First-principles data

TiAl2PbO6 [P4/mmm, tetragonal] / DFT (PBEsol) (remark: doubtful) / hole mass (harmonic mean over directions) 2.254 m_e